Calculated properties

We ran PBEsol on Mg2SO (space group Cmmm) (+1.8% shear strain between [010] and [100]) (remark: without LO-TO splitting) and found that its highest phonon wavenumber at q = 0 (without LO–TO splitting) is 535 cm⁻¹.

We ran PBEsol on cubic WO3 (+2.25% shear deformation between [001] and [110]) (remark: without LO-TO splitting) and found that its highest phonon wavenumber at q = 0 (without LO–TO splitting) is 598 cm⁻¹.